Calculated properties

| Compound | Space group | Case | Functional | Result |
|---|---|---|---|---|
| HfWN<sub>2</sub> | P-6, #174 | +2.25% biaxial strain in the (0001) plane, other dimensions held | GGA-PBEsol | density of states within about 0.4 eV of the Fermi level 0.170 states/eV per atom; energy relative to the unstrained cell 24.62 meV/atom; mean in-plane stress, positive in tension 14.80 GPa |
| Fe<sub>7</sub>Pt<sub>8</sub>Co | Cmmm, #65 | - | AM05 | density of states within about 0.4 eV of the Fermi level 0.828 states/eV per atom; spin polarisation near the Fermi level -39.37 %; largest spin moment on one atom 2.922 μB |
| Ti<sub>3</sub>NbCo<sub>12</sub> | Cmmm, #65 | - | WC | density of states within about 0.4 eV of the Fermi level 1.200 states/eV per atom |
| Ta<sub>5</sub>NbN<sub>6</sub> | P-62m, #189 | - | rSCAN | density of states within about 0.4 eV of the Fermi level 0.098 states/eV per atom |
| InB<sub>7</sub>P<sub>8</sub> | Pmm2, #25 | - | GFN1-xTB (tight binding) | density of states within about 0.4 eV of the Fermi level 0.102 states/eV per atom |
| NbMoCN | P3m1 | P3m1 order with 62% unlike pairs | r²SCAN | density of states within about 0.4 eV of the Fermi level 0.318 states/eV per atom |
| Lu<sub>2</sub>Pt<sub>8</sub>GaSb | R3m, #160 | - | r2SCAN+rVV10 | density of states within about 0.4 eV of the Fermi level 0.395 states/eV per atom |
| Pt<sub>5</sub>Ni<sub>3</sub>Si<sub>8</sub> | Pm, #6 | at 4.5 GPa | GGA-PBEsol | density of states within about 0.4 eV of the Fermi level 0.279 states/eV per atom |